{"compound": "perovskite SrHfO3 with 1 V_Hf + 2 V_O per 8 f.u.", "system": "minimum-energy configuration among those sampled, fully optimized, P1 symmetry, a ≤ b ≤ c in pseudocubic notation, monodomain, clamped-cell response at 0 K", "method": "r²SCAN+rVV10 with PBEsol's Born charges and ε∞", "remark": "this method missed its lab check", "average static permittivity ⟨εs⟩": 22.4, "εs along a": 21.6, "static εr along b": 24.5, "εc(0)": 21.2}
{"compound": "anatase TiO2 with 1 In for Ti and 1 P for Ti in 8 formula units", "system": "lowest arrangement found, stress-free, space group Cm, the ideal anatase cell's axes a ≤ b, single domain at 0 K and fixed strain", "method": "LDA", "remark": "the same calculation in r2SCAN+rVV10 missed its lab check", "average static permittivity ⟨εs⟩": 26.4, "εs along a": 34.1, "static εr along b": 28.2, "εc(0)": 17.0}
{"compound": "Ti-site co-substituted CaTiO3 perovskite (1 Y + 1 Ta, 8-f.u. cell)", "system": "minimum-energy configuration among those sampled, fully optimized, P1 symmetry, a ≤ b ≤ c in pseudocubic notation, monodomain, clamped-cell response at 0 K", "method": "r²SCAN+rVV10 with PBEsol's Born charges and ε∞", "remark": "this method missed its lab check; a very soft mode makes the permittivity uncertain along one axis; the cell is polar, so this may be a frozen ferroelectric's response; r2SCAN+rVV10 overestimates undoped CaTiO3's permittivity", "average static permittivity ⟨εs⟩": 146, "εs along a": 107, "static εr along b": 250, "εc(0)": 81.1}
{"compound": "charge-compensated Be-doped tetragonal ZrO2 (P42/nmc) with Be on 6.25% of cation sites and vacancies on 3.12% of O sites", "system": "fully relaxed Zr30Be2O62 supercell, one special quasi-random structure", "method": "r2SCAN", "remark": "the same calculation in r2SCAN+rVV10 missed its lab check", "mean strain-clamped static permittivity, electronic plus ionic": 41.7, "lowest principal low-frequency permittivity at constant strain, electronic plus ionic": 19.8, "intermediate principal component of the static permittivity tensor (clamped)": 44.9, "ε_max^S (static, largest principal value)": 60.3}
{"compound": "perovskite polymorph of SrZrO3", "system": "film orientation (110), biaxial strain +2%, space group Pnma (No. 62), pseudocubic frame with a ≤ b, single domain, temperature 0 K, constant strain", "method": "r²SCAN+rVV10 with PBEsol's Born charges and ε∞", "remark": "not checked against measurements", "average static permittivity ⟨εs⟩": 41.2, "static out-of-plane permittivity": 33.6, "εs along a": 35.5, "static εr along b": 35.5, "εc(0)": 52.7}
{"compound": "polar Pca2₁ orthorhombic ZrO2", "system": "(101)-oriented film, +2% biaxial strain", "method": "r2SCAN", "remark": "not checked against measurements", "mean strain-clamped static permittivity, electronic plus ionic": 29.0, "out-of-plane static relative permittivity of the film, strain-clamped": 26.4, "average high-frequency dielectric constant ε∞": 5.04, "long-axis (a) static dielectric constant, strain-clamped": 22.5, "static dielectric constant along b at fixed strain": 33.0, "static dielectric constant parallel to the polarization axis c at constant strain": 31.5}
{"compound": "t-phase Hf0.5Zr0.5O2 (space group P42/nmc)", "system": "epitaxial constraint: polar phase (101), biaxial strain +1%, orientation of lowest energy for this phase, 1 SQS, Hf16Zr16O64", "method": "r²SCAN+rVV10", "remark": "this method missed its lab check", "mean strain-clamped static permittivity, electronic plus ionic": 62.2, "static εzz at fixed strain, z along the film normal and the fourfold axis at about 45° to z": 49.5, "lowest principal low-frequency permittivity at constant strain, electronic plus ionic": 17.4, "intermediate principal component of the static permittivity tensor (clamped)": 80.3, "ε_max^S (static, largest principal value)": 88.9}
{"compound": "ZrO2 in the monoclinic P21/c phase, Gd substituting on 6.25% of cation sites and F on 3.12% of anion sites", "system": "fully relaxed Zr30Gd2O62F2 supercell, one special quasi-random structure", "method": "r2SCAN", "mean strain-clamped static permittivity, electronic plus ionic": 19.9, "lowest principal low-frequency permittivity at constant strain, electronic plus ionic": 16.5, "intermediate principal component of the static permittivity tensor (clamped)": 21.0, "ε_max^S (static, largest principal value)": 22.2}
{"compound": "P21/c phase of HfO2", "system": "in-plane lattice fixed to the polar phase's (111) plane at -3% biaxial strain, most stable orientation of this phase", "method": "LDA", "remark": "not checked against measurements; the monoclinic phase is strongly distorted", "mean strain-clamped static permittivity, electronic plus ionic": 19.2, "out-of-plane static dielectric constant at constant strain, long axis about 55° and twofold axis about 55° off the film normal, the normal lying in its acute angle": 18.7, "average high-frequency dielectric constant ε∞": 4.98, "lowest principal low-frequency permittivity at constant strain, electronic plus ionic": 15.1, "intermediate principal component of the static permittivity tensor (clamped)": 18.5, "ε_max^S (static, largest principal value)": 23.9}
{"compound": "TiO2 in the rutile structure with Ge occupying 3 of the Ti sites in 8 formula units", "system": "one quasi-random cell, stress-free, space group C2/m, the ideal rutile cell's axes a ≤ b, single domain at 0 K and fixed strain", "method": "PBEsol", "remark": "the same calculation in r2SCAN+rVV10 missed its lab check; undoped rutile TiO2 comes out much too soft", "average static permittivity ⟨εs⟩": 55.3, "εs along a": 59.7, "static εr along b": 59.7, "εc(0)": 46.4}
{"compound": "Hf0.5Zr0.5O2 in the monoclinic P21/c phase with cation-site fractions of 3.12% La and 3.12% Y and a compensating O-site vacancy fraction of 1.56%", "system": "fully relaxed Hf15Zr15LaYO63 supercell, one special quasi-random structure", "method": "r²SCAN+rVV10", "mean strain-clamped static permittivity, electronic plus ionic": 18.9, "lowest principal low-frequency permittivity at constant strain, electronic plus ionic": 15.8, "intermediate principal component of the static permittivity tensor (clamped)": 19.9, "ε_max^S (static, largest principal value)": 20.9}
{"compound": "polar orthorhombic (Pca21) HfO2 with Sc on 6.25% of the cation sites and compensating vacancies on 1.56% of the O sites", "system": "(001) film at +3% biaxial strain, one quasi-random Hf30Sc2O63 cell", "method": "LDA", "remark": "not checked against measurements", "mean strain-clamped static permittivity, electronic plus ionic": 24.4, "out-of-plane static relative permittivity of the film, strain-clamped": 24.1, "average high-frequency dielectric constant ε∞": 5.11, "long-axis (a) static dielectric constant, strain-clamped": 21.0, "static dielectric constant along b at fixed strain": 28.0, "static dielectric constant parallel to the polarization axis c at constant strain": 24.1}
{"compound": "ZrO2:(Gd,Nb) in the polar Pca2₁ phase, on 12.5% and 12.5% of cation sites respectively", "system": "fully relaxed Zr24Gd4Nb4O64 supercell, one special quasi-random structure", "method": "r2SCAN", "mean strain-clamped static permittivity, electronic plus ionic": 31.2, "long-axis (a) static dielectric constant, strain-clamped": 23.3, "static dielectric constant along b at fixed strain": 32.6, "static dielectric constant parallel to the polarization axis c at constant strain": 37.5}
{"compound": "anatase TiO2 with 1 Y for Ti and 1 Cl for O in 8 formula units", "system": "lowest arrangement found, stress-free, space group P1, the ideal anatase cell's axes a ≤ b, single domain at 0 K and fixed strain", "method": "PBEsol", "remark": "the same calculation in r2SCAN+rVV10 missed its lab check; a very soft mode makes the permittivity uncertain along one axis; functionals disagree over twofold along one direction; functionals give different space groups; the cell is polar, so this may be a frozen ferroelectric's response", "average static permittivity ⟨εs⟩": 61.2, "εs along a": 42.8, "static εr along b": 111, "εc(0)": 30.0}
{"compound": "SrTiO3 (perovskite, 4 f.u. cell, 1 Zr in place of Ti)", "system": "stress-free, space group P1, pseudocubic axes a ≤ b ≤ c, single domain at 0 K and fixed strain", "method": "r²SCAN+rVV10 with PBEsol's Born charges and ε∞", "remark": "this method missed its lab check; the cell is polar, so this may be a frozen ferroelectric's response; its symmetry isn't settled; omits the quantum motion that keeps real SrTiO3 non-polar", "average static permittivity ⟨εs⟩": 139, "εs along a": 192, "static εr along b": 179, "εc(0)": 47.2}
{"compound": "rutile polymorph of TiO2", "system": "(101) film at +1% biaxial strain, space group P1, the ideal rutile cell's axes, single domain at 0 K and fixed strain", "method": "r²SCAN+rVV10 with PBEsol's Born charges and ε∞", "remark": "this method missed its lab check; its symmetry isn't settled; undoped rutile TiO2 comes out much too soft", "average static permittivity ⟨εs⟩": 348, "static out-of-plane permittivity": 349, "εs along a": 259, "static εr along b": 265, "εc(0)": 520}
{"compound": "monoclinic (P21/c) ZrO2 with Er on 6.25% of the cation sites and compensating vacancies on 1.56% of the O sites", "system": "stress-free, one quasi-random Zr30Er2O63 cell", "method": "HSE06", "mean strain-clamped static permittivity, electronic plus ionic": 18.9, "lowest principal low-frequency permittivity at constant strain, electronic plus ionic": 16.4, "intermediate principal component of the static permittivity tensor (clamped)": 19.4, "ε_max^S (static, largest principal value)": 21.0}
{"compound": "rutile TiO2", "system": "(101) film strained 50% of the way to the lattice of IrO2, space group P21/c, the ideal rutile cell's axes, single domain at 0 K and fixed strain", "method": "PBEsol", "remark": "the same calculation in r2SCAN+rVV10 missed its lab check; functionals disagree over twofold along one direction; undoped rutile TiO2 comes out much too soft", "average static permittivity ⟨εs⟩": 540, "static out-of-plane permittivity": 850, "εs along a": 429, "static εr along b": 285, "εc(0)": 900}
{"compound": "Hf0.5Zr0.5O2:(Y,Ta) in the polar Pca2₁ phase, on 12.5% and 12.5% of cation sites respectively", "system": "fully relaxed Hf12Zr12Y4Ta4O64 supercell, one special quasi-random structure", "method": "PBEsol", "mean strain-clamped static permittivity, electronic plus ionic": 25.4, "long-axis (a) static dielectric constant, strain-clamped": 22.2, "static dielectric constant along b at fixed strain": 28.3, "static dielectric constant parallel to the polarization axis c at constant strain": 25.8}
{"compound": "8-formula-unit perovskite SrHfO3 cell containing 1 Ca in place of Hf and 1 vacant O site", "system": "minimum-energy configuration among those sampled, fully optimized, P1 symmetry, a ≤ b ≤ c in pseudocubic notation, monodomain, clamped-cell response at 0 K", "method": "r²SCAN+rVV10 with PBEsol's Born charges and ε∞", "remark": "this method missed its lab check", "average static permittivity ⟨εs⟩": 28.4, "εs along a": 30.3, "static εr along b": 26.2, "εc(0)": 28.7}
{"compound": "o-HfO2 (Pca2₁, polar) with 1.56% of O sites vacant and uncompensated", "system": "(001) film under 0% biaxial epitaxial strain, Hf32O63 cell", "method": "r2SCAN", "remark": "not checked against measurements", "mean strain-clamped static permittivity, electronic plus ionic": 21.7, "out-of-plane static relative permittivity of the film, strain-clamped": 22.0, "average high-frequency dielectric constant ε∞": 4.87, "long-axis (a) static dielectric constant, strain-clamped": 19.3, "static dielectric constant along b at fixed strain": 23.7, "static dielectric constant parallel to the polarization axis c at constant strain": 22.0}
{"compound": "Al-substituted perovskite CaTiO3 (1 Al_Ti + 1 H_i per 8 f.u.)", "system": "minimum-energy configuration among those sampled, fully optimized, P1 symmetry, a ≤ b ≤ c in pseudocubic notation, monodomain, clamped-cell response at 0 K", "method": "PBEsol", "remark": "the same calculation in r2SCAN+rVV10 missed its lab check; the cell is polar, so this may be a frozen ferroelectric's response; r2SCAN+rVV10 overestimates undoped CaTiO3's permittivity", "average static permittivity ⟨εs⟩": 171, "εs along a": 97.0, "static εr along b": 208, "εc(0)": 207}
{"compound": "SrTiO3 (perovskite, 8 f.u. cell, 2 Sn in place of Ti)", "system": "one quasi-random cell, stress-free, space group Cmc21, pseudocubic axes a ≤ b ≤ c, single domain at 0 K and fixed strain", "method": "LDA", "remark": "the same calculation in r2SCAN+rVV10 missed its lab check; functionals disagree over twofold along one direction; the cell is polar, so this may be a frozen ferroelectric's response; omits the quantum motion that keeps real SrTiO3 non-polar", "average static permittivity ⟨εs⟩": 168, "εs along a": 95.3, "static εr along b": 205, "εc(0)": 205}
{"compound": "tetragonal (P42/nmc) Hf0.5Zr0.5O2 with Al on 6.25% of the cation sites, compensating vacancies on 1.56% of the O sites and uncompensated vacancies on 1.56% of the O sites", "system": "stress-free, one quasi-random Hf15Zr15Al2O62 cell", "method": "HSE06", "remark": "the same calculation in r2SCAN+rVV10 missed its lab check; the tetragonal cell is distorted, and is tetragonal only on average; the cell is held, and may deform if free; linear only in small fields; functionals disagree widely", "mean strain-clamped static permittivity, electronic plus ionic": 43.0, "lowest principal low-frequency permittivity at constant strain, electronic plus ionic": 19.4, "intermediate principal component of the static permittivity tensor (clamped)": 47.1, "ε_max^S (static, largest principal value)": 62.5}